DFT results

When the Si<sub>Ga</sub>-Cd<sub>Ga</sub> associate in gallium nitride (charge +1, spin 1/2, about C1 symmetry, nucleus: Cd with 4 N at 2.13 to 2.27 Å, part of the defect, 2.27 Å from the atom with the most spin) is calculated with r2SCAN on HSE06 geometries (remark: the isotropic part lacks core polarization), the A<sub>iso</sub>(¹¹¹Cd) is 286 MHz and the anisotropic ¹¹¹Cd hyperfine coupling constant b (A∥ = a + 2b) is -34.9 MHz.
We ran PBEsol on HSE06 geometries on C on P's site next to Cd on In's site in zinc-blende InP [F-43m] (charge -1, spin 1/2, about C3v symmetry, nucleus: Cd with 3 P at 2.56 Å and 1 C at 2.67 Å, part of the defect, 2.67 Å from the atom with the most spin) (remark: the isotropic part lacks core polarization) and found that its A<sub>iso</sub>(¹¹¹Cd) is 81.2 MHz and its anisotropic ¹¹¹Cd hyperfine coupling constant b (A∥ = a + 2b) is -29.1 MHz.
We ran DFT-HSE06 on the point defect Cd<sub>Al</sub> in aluminum nitride (charge 0, spin 1/2, about C3v symmetry, nucleus: Cd with 4 N at 2.12 to 2.26 Å, part of the defect, 2.26 Å from the atom with the most spin) (remark: the isotropic part lacks core polarization) and found that its A<sub>iso</sub>(¹¹¹Cd) is 431 MHz and its anisotropic ¹¹¹Cd hyperfine coupling constant b (A∥ = a + 2b) is -57.0 MHz.